Ta3Cr3SiP2 (space group P-62m, no. 189) was studied in r2SCAN, where its net magnetic moment μ equals 0.00 μB per atom.